With harmonic transition-state theory on optB88-vdW//rev-vdW-DF2, we obtain for the reaction CHCHCCHCHCHC* → CCHCHCHC* + C2H2* on Rh(100) (remark: the same calculation in rev-vdW-DF2 missed its lab check on barriers) a log10 k_fwd (s⁻¹) at 200 °C of 1.3, a log10 k_fwd (s⁻¹) at 300 °C of 3.4, a log10 k_fwd (s⁻¹) at 400 °C of 4.9 and a log10 of the reverse rate constant in s⁻¹ at 300 °C, per site at unit coverages of 0.9. Calculations on CH3OH* → CH3O* + H* on Ru(10-15) precovered with 0.6 cymene nm⁻² (1.69 nm² cell, cymene: p-cymene) with harmonic transition-state theory on RPBE//rev-vdW-DF2 (remark: the search may have missed a lower arrangement of the layer; any barrier to entering the layer is left out) yield a decadic logarithm of the reactive sticking coefficient at 300 °C in the absence of blocking by the layer of -6.0. Calculations on the reaction CH3CH(CH3)NCHCHNC(CH3)CH3* + O* → CH3CH(CH3)NCHCNC(CH3)CH3* + OH* on Ni(111) with r²SCAN+rVV10//rev-vdW-DF2 (remark: not checked against measurements) yield a ΔE_rxn (species adsorbed separately) of -0.18 eV. Calculations on Si-H oxidation in Si(OSiH3)(SiH3)2-H by H2O2 with HCl in water (Si native oxide cluster model) (3 more explicit waters, c(etchant) = 1 mol/L, etchant preassembled, oxidation in multiple steps) with B3LYP-D4/C-PCM (remark: this method missed its lab check) yield a ΔG at 25 °C from the lower to the upper of the two points defining the ωB97M-V barrier of 110.4 kJ/mol. Calculations on the reaction Ru(acac)3* → Ru(CH3C(O)CHC(CH2)O)(acac)2* + H* on Al/Ru-terminated RuAl(110) (acac: acetylacetonate) with harmonic transition-state theory on rev-vdW-DF2 (remark: this method missed its lab check on barriers; the barrier may be far too high, as the path may not begin at the reactant's lowest pose) yield a log10 k_fwd (s⁻¹) at 200 °C of 10.2, a log10 k_fwd (s⁻¹) at 300 °C of 10.5, a log10 k_fwd (s⁻¹) at 400 °C of 10.8, a log10 of the reverse rate constant in s⁻¹ at 300 °C, per site at unit coverages of 5.6 and a reactive sticking coefficient at 300 °C (log10) of 0.0. With r²SCAN-D4/SMD//B3LYP-D4, we obtain for the aqueous cleavage of the Si-C bond of SiF3-CH=CH2 (a cluster model of a low-k film, as made or after a plasma) by F⁻ (3 extra explicit H2O, [etchant] = 1 M, associative pathway) (remark: this method missed its lab check) a Gibbs free energy of activation ΔG‡ at 25 °C for the greatest climb from the reactants or any previously reached minimum of 93.5 kJ/mol and a log10 of the Eyring rate constant per bond (s⁻¹) at 25 °C and 1 M etchant of -3.6. Calculations on ZrCl4 adsorbate on a clean amorphous HfO2 substrate (molecular adsorption, coverage 0.84 nm⁻²) with r²SCAN+rVV10 (remark: partly dissociated, with a bond stretched by over 18%; one small patch, and a learned potential made the glass; at best metastable, as a reacted form is lower in r2SCAN+rVV10) yield a deformation energy of the surface of 2.07 eV, an adsorbate distortion energy of 2.76 eV, an interaction energy (E_int) of the distorted fragments, adsorbate and surface of -8.53 eV, a ΔE_c,nl on adsorption (nonlocal dispersion term) of -0.61 eV, a change in zero-point energy upon adsorption of 0.03 eV and a maximum harmonic frequency of the adsorbate of 429 cm-1. With HSE06 (partly with r²SCAN force constants) + T-matrix and Boltzmann transport, we obtain for La_C in 4H-carborundum (P6_3mc, no. 186) (4H, h-site C, charge +2, 1 unpaired electron, La off-site, no free-carrier scattering, 1×10²⁰ cm⁻³, direction-averaged) (remark: the same calculation in r2SCAN missed its lab check on dopants that give free carriers; the defect's scattering is probably a little low; leaves out scattering by the defect's spin or reorientation; from a small supercell, whose images affect the defect strongly) a κ_L at 200 K of 166 W/(m K), a κ_L at 400 K of 96.1 W/(m K) and a κ_L at 600 K of 73.0 W/(m K). Calculations on an ordered monolayer of the carboxylic acid C7H5F9O2 (R-COOH → RCOO* + ½ H2, R = 1H,1H,2H,2H-perfluorohexyl) on clean Cu(100) with optB88-vdW on rev-vdW-DF2 geometries (remark: this kind of calculation missed its lab check) yield an optimal packing density among 2.25, 2.63 and 3.16 (lowest energy per molecule) of 2.25 molecules/nm². Calculations on the reaction MoOCl4 → MoOCl3* + Cl* (dissociative adsorption) on clean Pt(111) (in-plane supercell area 1.07 nm²) with RPBE//r²SCAN+rVV10 (remark: r2SCAN+rVV10 missed its lab check on barriers; a barrierless path may exist; a higher saddle may lie on the way; its electronic state is in doubt; the path was followed in a higher electronic state; the saddle covers only a later part of the step; the saddle covers only part of the step) yield an activation energy for the back reaction of 0.17 eV. With DFT-LDA, we obtain for polar orthorhombic (Pca21) ZrO2 with La on 12.5% of the cation sites and compensating vacancies on 3.12% of the O sites (clamped to the polar phase's (001) plane at +2% biaxial strain, in its own lowest orientation, one quasi-random Zr28La4O62 cell) (remark: not checked against measurements; the polar phase is strongly distorted; the best-oriented polar phase is strongly distorted) an energy relative to the polar orthorhombic Pca2_1 film of -14.9 meV per formula unit. With r²SCAN+rVV10, we obtain for a Br atom (bonded to Si of the surface; one of 2 alike) of reacted Br2 (split into 2 × Br (on Si)) on (111) face of silicon whose topmost atoms each carry a single hydrogen atom (coverage 0.87 × 10¹⁴ cm⁻²) (remark: other products may be lower) a Br–Si bond length to the surface of 2.25 Å and a vertical offset Δz from the highest non-H atom of the pre-adsorption surface of 2.2 Å.